Computed values

C12H14Cl2O4 (C2/c)
functional: r2SCAN+rVV10
formation energy: -0.28 eV/atom